scalar-relativistic r²SCAN predicts that an isolated system of one neutral germanium atom and one neutral xenon atom (lowest-energy state found, separate α and β spatial orbitals) (remark: spin-contaminated, so the true ground state's may differ) has a difference between the numbers of majority- and minority-spin electrons at 0.35 Å of 0.00 and a difference between the numbers of majority- and minority-spin electrons at 0.4 Å of 0.00.
ωB97M-V//ωB97X-D3(BJ) predicts that the dissociative ionization channel Mn(allyl)(g) + e⁻ → Mn(g) + allyl⁺(g) + 2 e⁻ (remark: not checked against measurements) has a reaction threshold energy from thermochemistry at 0 K of 8.88 eV.
DFT-r2SCAN predicts that SiO2 [P3121] (α-quartz structure, in tension along [10-1-1], other stresses relaxed) (remark: this method missed its lab check; the functionals may not fail in the same way; the indices depend on the axes' setting, which may be turned 180° about c from the usual one; the crystal gives way abruptly) has an ideal strength in tension (first peak of the true stress vs. strain curve) of 5.06 GPa.
r²SCAN+rVV10 gives Mg-substituted polar orthorhombic HfO2 with Mg on 6.25% of cation sites and 3.12% of the O sites vacant to compensate it (Hf30Mg2O62 SQS (one configuration), (111) film, in-plane strain 0% biaxial, single domain, long axis labelled 1, polarization axis labelled 3 with its sense taken from the fluorite parent) (remark: not checked against measurements) a 33 component of the piezoelectric stress tensor e of -0.96 C/m2, a 31 component of the piezoelectric stress tensor e of -0.92 C/m2, a 32 component of the piezoelectric stress tensor e of -1.10 C/m2, a 15 component of the piezoelectric stress tensor e of -0.05 C/m2 and a 24 component of the piezoelectric stress tensor e of 0.61 C/m2.
scalar-relativistic r²SCAN gives an isolated system of one neutral tellurium atom and one neutral platinum atom (lowest electronic state found, classical scattering, repulsive part of the potential, vs. center-of-mass energy) (remark: not checked against measurements) a transport cross section at 100 eV of 5.68 Å², a transport cross section at 300 eV of 3.82 Å², a transport cross section at 1000 eV of 2.21 Å² and a transport cross section at 3000 eV of 1.25 Å².
r²SCAN+rVV10//rev-vdW-DF2 gives C2H6 adsorbed on Si-terminated C54-TiSi2(111) (remark: the same calculation in rev-vdW-DF2 missed its lab check) a surface binding energy of the adsorbate, Eb (negative if bound) of -0.22 eV and an E_f (vs. CH4(g), H2(g)) of 0.58 eV.
r²SCAN molecular dynamics predicts that one impact of a neutral 6.8 eV Xe atom on bare Pt(111) slab (incidence angle 30° from the surface normal, impact parameters 1.53 and 1.72 Å to two top-layer Pt atoms, slab at 0 K, depth measured from the topmost host atom, positive inward) (remark: one trajectory, not a mean) has a kinetic energy (KE) of the substrate atoms at a simulation time of 1.3 fs of 0.00 eV, a kinetic energy (KE) of the substrate atoms at a simulation time of 24 fs of 0.00 eV, a kinetic energy (KE) of the substrate atoms at a simulation time of 44.4 fs of 0.00 eV, a kinetic energy (KE) of the substrate atoms at a simulation time of 65.1 fs of 0.01 eV, a kinetic energy (KE) of the substrate atoms at a simulation time of 87.5 fs of 0.21 eV and a kinetic energy (KE) of the substrate atoms at a simulation time of 92.8 fs of 0.44 eV.
DFT-r2SCAN gives a Cr-for-Nb substitution in ζ-niobium pentoxide a number of unpaired electrons in the +1 charge state of 0.0, a number of unpaired electrons in the 0 charge state of 1, a number of unpaired electrons in the -1 charge state of 2, a number of unpaired electrons in the -2 charge state of 3, a Cr site-projected magnetic moment inside the PAW augmentation sphere, defect charge 0 of 1.06 μ_B and a Cr site-projected magnetic moment inside the PAW augmentation sphere, defect charge -1 of 1.86 μ_B.
HISS predicts that an As-for-Hf substitution in monoclinic hafnium oxide [P2_1/c, no. 14] (μ_tot(q = -3) = 0 μB, μ_tot(q = -4) = 1 μB) (remark: one charge is never the lowest (negative U); the same atoms are lower as another defect; a lower electronic state was found; it has rearranged away from the named sites; the host also self-traps holes; such values missed their lab check) has a vertical emission energy for radiative capture of a hole by the defect in charge state -4 of 3.16 eV.
rev-vdW-DF2 predicts that C2H4* → CH2CH* + H* on Co(0001) (remark: not checked against measurements) has a ΔE_rxn (species adsorbed separately) of 0.03 eV.
r²SCAN molecular dynamics gives the recoil ejection of F from the surface of Si(100)-(2×1) surface with one OH and one H per dimer (all OH on one side of the dimer row) after substitution of F for OH at 1.7 sites/nm² (single trajectory, F bonded to 1 surface Si atom and 0.66 Å lower than the highest atom, given 6.878 eV of kinetic energy along the outward normal, 1.18 nm² supercell, T = 0 K) a largest force drawing F back toward the surface of 3.84 eV/Å, a height gained by the fluorine atom at the force maximum of 0.45 Å, a polar angle of the outgoing velocity as the F comes free of 20 degrees, a kinetic energy of F parallel to the surface at the moment of escape of 0.13 eV, an instantaneous kinetic energy of the substrate atoms as the F breaks clear of 0.31 eV and a largest slab-atom displacement at the moment the ejected F comes clear of 0.62 Å.
r²SCAN+rVV10 gives polar orthorhombic (Pca21) Hf0.5Zr0.5O2 with Cd on 6.25% of the cation sites and compensating vacancies on 3.12% of the O sites (stress-free, one quasi-random Hf15Zr15Cd2O62 cell, uniform polarization reversal with the polar and spacer layers swapping roles) a VTS per cation of 33.83 Å³ and a calculated bandgap (at the transition state) of 3.80 eV.
transition-state theory on rev-vdW-DF2//r²SCAN+rVV10 predicts that the reaction Cl* + H* → HCl(g) (recombinative desorption) at the two atoms of one dimer (Ge-Cl and Ge-H) on otherwise Cl-covered Si(001)-2×1 (2.36 nm² cell) (remark: r2SCAN+rVV10 missed its lab check on barriers; the products lie above the transition state) has a common logarithm of the reaction rate constant over the barrier (s⁻¹) at T = 400 °C of 2.5, a common logarithm of the reaction rate constant over the barrier (s⁻¹) at T = 600 °C of 4.9, a common logarithm of the reaction rate constant over the barrier (s⁻¹) at T = 800 °C of 6.5 and a common logarithm of the reaction rate constant over the barrier (s⁻¹) at T = 1000 °C of 7.5.
LAK + Boltzmann transport with a constant mean free path predicts that SrHg2In2 [I4/mmm, no. 139] (r2SCAN lattice parameters and atomic positions) (remark: the same calculation in r2SCAN missed its lab check; a component's sign depends on the scattering that is assumed) has an ordinary Hall coefficient R0 at 295 K in a weak field parallel to a (negative for electron-like carriers) of 2.68 ×10⁻¹⁰ m³/C, a 295 K low-field ordinary Hall coefficient (B along c, electrons negative, holes positive) of 1.07 ×10⁻¹⁰ m³/C and a direction-averaged ordinary low-field Hall coefficient RH at 295 K (negative for electrons) of 2.14 ×10⁻¹⁰ m³/C.
ωB97M-V/C-PCM//B3LYP-D4 predicts that Si–Si bond rupture on H₂O attack in aqueous medium (silicon represented by the cluster SiF3–Si(SiH3)3) (associative mechanism, in pure water, 3 extra water molecules treated explicitly) (remark: this method missed its lab check) has a ΔGPC relative to isolated reactants (T = 25 °C) of -68.9 kJ mol⁻¹.
r²SCAN-D4//ωB97X-D3(BJ) gives the gas-phase dissociative ionization e⁻ + PEt3 → PEt2 + C2H5⁺ + 2 e⁻ (remark: not checked against measurements) a reaction threshold energy from thermochemistry at 0 K of 10.96 eV.